r2SCAN on HSE06 geometries gives the C-C pair ($\mathrm{C_{N}}$–$\mathrm{C_{N}}$) in c-BN (charge -1, spin 1/2, about C2v symmetry, nucleus: B with 4 N at 1.55 to 1.57 Å, 3.05 Å from the atom with the most spin, mean of 4 alike) a quadrupole coupling eQVzz/h of ¹¹B of -0.14 MHz and a net spin on the atom (in its Voronoi cell) of 0.003 electrons. r2SCAN on HSE06 geometries predicts that B on Ga's site next to Fe on Ga's site in wurtzite GaN [P63mc] (charge 0, spin 5/2, about C1 symmetry, nucleus: B with 4 N at 1.65 to 1.68 Å, part of the defect, 3.12 Å from the atom with the most spin) has a quadrupole coupling eQVzz/h of ¹¹B of 0.14 MHz and a net spin on the atom (in its Voronoi cell) of 0.010 electrons.